crystal  system  theory  remark  result
GeSe with an amorphous structure  reaction Ge-Ge + HCl → Ge-Cl + H-Ge of one molecule with one Ge-Ge bond, lowest value found among bonds of this type  r2SCAN on r2SCAN+rVV10 geometries  barely checked against measurements; a learned potential made the glass; probably about 0.2 eV too low, to judge by coupled cluster on molecules; the molecule may have easier ways to react; the attacked bond doesn't fully break  ETS (vs. free gas + empty glass) 0.99 eV
amorphous SiO2 of ordinary density, built by bond switching  reaction Si-O + HBr → Si-Br + H-O of one molecule with one Si-O bond, at one 1.6 Å bond picked as typical, with the attacked Si bonded to 4 O, and the leaving O to 2 Si at an angle of 147° to the bond  PBE0-D3(BJ) on r2SCAN+rVV10 geometries  barely checked against measurements; the glass is a bond-switching model; probably about 0.2 eV too low, to judge by coupled cluster on molecules; the highest of 3 saddles; the attacked bond doesn't fully break; a higher saddle may lie on the way  ETS (vs. free gas + empty glass) 1.98 eV; barrier height from the molecule's lowest-energy configuration adjacent to the bond 1.99 eV
HfAl2O5 with an amorphous structure  reaction Al-O + H2 → Al-H + H-O of one molecule with one Al-O bond, averaged over 3 representative bonds  r2SCAN+rVV10  barely checked against measurements; a learned potential made the glass; probably about 0.2 eV too low, to judge by coupled cluster on molecules; the search is unsure in glasses with a metal; many such bonds gave no path; at some sites the attacked bond doesn't fully break  ETS (vs. free gas + empty glass) 2.60 eV
amorphous Si40C44H60 (SiC:H, [H] = 42 at.%)  reaction Si-CH3 + H2S → Si-SH + CH4 of one molecule with one Si-CH3 bond, 1.89 Å bond (low-product choice), Si attacked with 4 C neighbours, leaving C with 3 H and 1 Si neighbours at 104°, 109° and 122° to the bond  rev-vdW-DF2 on r2SCAN+rVV10 geometries  barely checked against measurements; the glass is a bond-switching model; probably about 0.2 eV too low, to judge by coupled cluster on molecules; the highest of 2 saddles  ETS (vs. free gas + empty glass) 1.91 eV; barrier height from the molecule's lowest-energy configuration adjacent to the bond 1.89 eV
Si22C22O33H66 model of organosilicate glass (SiCOH) with a methyl-to-silicon ratio of 1  reaction Si-CH3 + H2S → Si-SH + CH4 of one molecule with one Si-CH3 bond, attack at the Si of one SiO2C2 unit, 1.85 Å bond picked for low saddle-point energy, leaving C attached to 3 H and 1 Si at 111°, 111° and 113° to this bond  PBE0-D3(BJ) on r2SCAN+rVV10 geometries  barely checked against measurements; the glass is a bond-switching model; probably about 0.2 eV too low, to judge by coupled cluster on molecules  ETS (vs. free gas + empty glass) 1.86 eV; barrier height from the molecule's lowest-energy configuration adjacent to the bond 2.23 eV
GeS2 with an amorphous structure  reaction S-S + CH3OH → S-OCH3 + H-S of one molecule with one S-S bond, at one 2.06 Å bond picked for a low product, with the attacked S bonded to 1 S and 1 Ge, and the leaving S to 1 S and 1 Ge at an angle of 95° to the bond  r2SCAN on r2SCAN+rVV10 geometries  barely checked against measurements; a learned potential made the glass; probably about 0.2 eV too low, to judge by coupled cluster on molecules; the highest of 2 saddles  ETS (vs. free gas + empty glass) 3.17 eV; barrier height from the molecule's lowest-energy configuration adjacent to the bond 3.24 eV
a-Si2N2O with coverages of 1.7 nm⁻² for NH2, 3.4 nm⁻² for OH and 3.4 nm⁻² for NH  etch step (*NH)2(*O)SiF + HF(g) + NH3(g) → (*NH)2SiF2 + *OH + NH3(g) (HF breaking the Si-O back bond, with NH3 as the proton's relay), before its 1.64 Å bond breaks, the reacting Si has bonded neighbors F at 1.59 Å, O at 1.64 Å and N at 1.69 and 1.71 Å, simulation cell area 1.18 nm²  r2SCAN+rVV10  this method missed its lab check on barriers; its edge-sharing tetrahedra may be unusually reactive; one patch of a glass that a learned potential made; one site of one small amorphous model; the surface is metastable, as it has a lower form  ΔE‡ measured from the separated reactants -0.52 eV; reverse activation barrier with respect to the adsorbed final state 0.70 eV
a-Si:H supercell of composition H12Si108 (hydrogen atomic fraction 10%)  reaction Si-H + HCl → Si-Cl + H2 of one molecule with one Si-H bond, one typical site, bond length 1.5 Å, first shell of attacked Si: H 1.50 Å, Si 2.33 Å, Si 2.35 Å, Si 2.48 Å, first shell of leaving H: 1 Si  rev-vdW-DF2 on r2SCAN+rVV10 geometries  barely checked against measurements; a learned potential made the glass; some cells of the glass have a lower form; probably about 0.2 eV too low, to judge by coupled cluster on molecules  ETS (vs. free gas + empty glass) 0.89 eV
Ge(111) with one H on each top Ge atom  etch step (*Ge)SiI3 + I(g) → *Ge• + SiI4(g) (I• breaking the last Si-Ge back bond, from the Si side), surface area of 1.25 nm² per cell  rev-vdW-DF2//r2SCAN+rVV10  r2SCAN+rVV10 missed its lab check on barriers; a barrierless path may exist; semilocal DFT tends to lower or remove radicals' barriers; without the halogen atom's spin-orbit coupling  energy of the TS referenced to the separated reactants -0.09 eV
amorphous Al2SiO5  reaction Si-O + HCl → Si-Cl + H-O of one molecule with one Si-O bond, mean over 2 typical bonds  rev-vdW-DF2 on r2SCAN+rVV10 geometries  barely checked against measurements; a learned potential made the glass; probably about 0.2 eV too low, to judge by coupled cluster on molecules; the search is unsure in glasses with a metal; many such bonds gave no path; the molecule may have easier ways to react; at some sites it includes a lasting rearrangement of the glass  ETS (vs. free gas + empty glass) 2.03 eV
MgSiO3 with an amorphous structure  reaction Mg-O + NH3 → Mg-NH2 + H-O of one molecule with one Mg-O bond, averaged over 3 representative bonds  r2SCAN+rVV10  barely checked against measurements; a learned potential made the glass; probably about 0.2 eV too low, to judge by coupled cluster on molecules; the search is unsure in glasses with a metal; at some sites the attacked bond doesn't fully break; at some sites a higher saddle may lie on the way  ETS (vs. free gas + empty glass) 2.13 eV
TiO2 with an amorphous structure  reaction Ti-O + CH3OH → Ti-OCH3 + H-O of one molecule with one Ti-O bond, for cleavage of one 2.08 Å bond selected for a low transition-state energy, where the attacked Ti has 5 O neighbors and the departing O has 2 Ti neighbors, with an Ti–O–Ti angle of 143°  r2SCAN+rVV10  barely checked against measurements; a learned potential made the glass; other bonds change too; probably about 0.2 eV too low, to judge by coupled cluster on molecules; the search is unsure in glasses with a metal; the attacked bond doesn't fully break  ETS (vs. free gas + empty glass) 0.05 eV; barrier height from the molecule's lowest-energy configuration adjacent to the bond 0.21 eV
hydrogen-free a-SiOC containing 9 at.% carbon (Si42C10O64 cell)  reaction Si-O + H2S → Si-SH + H-O of one molecule with one Si-O bond, local geometry of one site picked for low-energy transition and final states: 1.67 Å bond from the attacked Si (4 O ligands) to the leaving O (bound to 2 Si, 133° apart)  PBE0-D3(BJ) on r2SCAN+rVV10 geometries  barely checked against measurements; the glass is a bond-switching model; probably about 0.2 eV too low, to judge by coupled cluster on molecules  ETS (vs. free gas + empty glass) 0.49 eV; barrier height from the molecule's lowest-energy configuration adjacent to the bond 0.98 eV
hydrogenated amorphous silicon carbon nitride (SiCN:H) with 21 at.% H (model composition Si46N32C26H28)  reaction Si-H + H2 → Si-H + H2 of one molecule with one Si-H bond, one site selected for low TS energy, d(Si–H) = 1.49 Å, attacked Si with 1 H, 1 N and 2 C neighbors, leaving H with 1 Si  rev-vdW-DF2 on r2SCAN+rVV10 geometries  barely checked against measurements; the glass is a bond-switching model; other bonds change too; this glass's gap and easiest reactions may be those of defects; probably about 0.2 eV too low, to judge by coupled cluster on molecules  ETS (vs. free gas + empty glass) 2.11 eV; barrier height from the molecule's lowest-energy configuration adjacent to the bond 2.29 eV
β-ZrF4(100)  ligand transfer F* + AlCl(CH3)2 → CH3* + AlFCl(CH3), which hands CH3 to a top Zr atom (originally bonded to 6 F; already with 2 CH3 in place of as many F), 1.54 nm² cell  rev-vdW-DF2//r2SCAN+rVV10  r2SCAN+rVV10 missed its lab check on barriers; a higher saddle may lie on the way; a lower path may exist; the barrier may be largely the molecule's release from another site; the saddle may be that of another motion  energy of the TS referenced to the separated reactants 0.67 eV
adsorbate-free TiN(100)  reaction CoCp(CO)2 → Co(C5H5)(CO)* + CO* (dissociative adsorption), A = 1.16 nm² per surface cell  rev-vdW-DF2//r2SCAN+rVV10  r2SCAN+rVV10 missed its lab check on barriers  apparent barrier referenced to separated reactants -0.68 eV; reverse activation barrier Ea(rev) 0.01 eV
amorphous SiOCN with 11% H (modelled as Si40O40N18C10H14)  reaction Si-N + HBr → Si-Br + H-N of one molecule with one Si-N bond, at one 1.75 Å bond picked for a low transition state and for a low product, with the attacked Si bonded to 2 O and 2 N, and the leaving N to 3 Si at angles of 125° and 126° to the bond  PBE0-D3(BJ) on r2SCAN+rVV10 geometries  barely checked against measurements; the glass is a bond-switching model; probably about 0.2 eV too low, to judge by coupled cluster on molecules; the highest of 2 saddles  ETS (vs. free gas + empty glass) 0.21 eV; barrier height from the molecule's lowest-energy configuration adjacent to the bond 0.84 eV
Si(100)-(2×1), with one H on each dimer atom  etch step (*Si)2(*SiH)SiH + Br(g) → (*Si)2(*SiH)Si• + HBr(g) (Br• taking H), 1.18 nm² cell  HSE06-D3(BJ)//r2SCAN+rVV10 with a ωB97M-V cluster correction  r2SCAN+rVV10 missed its lab check on barriers; a barrierless path may exist; a lower path may exist; semilocal DFT tends to lower or remove radicals' barriers; the saddle may be that of another motion; without the halogen atom's spin-orbit coupling  ΔE‡ measured from the separated reactants -0.43 eV
borosilicate glass (BSG) with 4 B atoms per 15 Si atoms (Si30B8O72 cell)  reaction B-O + HCl → B-Cl + H-O of one molecule with one B-O bond, averaged over 3 representative bonds  PBE0-D3(BJ) on r2SCAN+rVV10 geometries  barely checked against measurements; the glass is a bond-switching model; probably about 0.2 eV too low, to judge by coupled cluster on molecules; at some sites the attacked bond doesn't fully break  ETS (vs. free gas + empty glass) 0.96 eV; barrier height from the molecule's lowest-energy configuration adjacent to the bond 1.08 eV
GeSe2 with an amorphous structure  reaction Se-Se + CH3OH → Se-OCH3 + H-Se of one molecule with one Se-Se bond, at one 2.38 Å bond picked for a low transition state, with the attacked Se bonded to 1 Ge and 1 Se, and the leaving Se to 1 Ge and 1 Se at an angle of 96° to the bond  PBE0-D3(BJ) on r2SCAN+rVV10 geometries  barely checked against measurements; a learned potential made the glass; probably about 0.2 eV too low, to judge by coupled cluster on molecules; a higher saddle may lie on the way; counted from a lower form of the glass  ETS (vs. free gas + empty glass) 1.49 eV
La2Si2O7 with an amorphous structure  reaction La-O + NH3 → La-NH2 + H-O of one molecule with one La-O bond, attack at La in 7-fold O coordination, breaking a typical 2.68 Å bond to O, which has 1 Si and 3 La nearest neighbors and bond angles of 88°, 102° and 105° with that bond  r2SCAN on r2SCAN+rVV10 geometries  barely checked against measurements; a learned potential made the glass; other bonds change too; probably about 0.2 eV too low, to judge by coupled cluster on molecules; the search is unsure in glasses with a metal; includes a lasting rearrangement of the glass; a higher saddle may lie on the way  ETS (vs. free gas + empty glass) 2.06 eV
7 at.% F-doped silica glass (SiOF) modeled as Si36F8O68  reaction Si-O + HBr → Si-Br + H-O of one molecule with one Si-O bond, lowest value found among bonds of this type  rev-vdW-DF2 on r2SCAN+rVV10 geometries  barely checked against measurements; the glass is a bond-switching model; probably about 0.2 eV too low, to judge by coupled cluster on molecules  ETS (vs. free gas + empty glass) 0.88 eV
hydroxylated α-Al2O3(0001), with 15.3 bridging OH per nm²  reaction O-AlMeCl* + O3 → O-AlCl(OOOMe)* (oxidant's insertion; following O-H* + AlMe2Cl → O-AlMeCl* + CH4; the grafted Al is bonded to one O and two OH of the surface), 1.37 nm² cell  HSE06-D3(BJ)//r2SCAN+rVV10  not checked against measurements; a barrierless path may exist; a higher saddle may lie on the way; one determinant describes ozone poorly; the saddle covers only a later part of the step  apparent barrier referenced to separated reactants -1.23 eV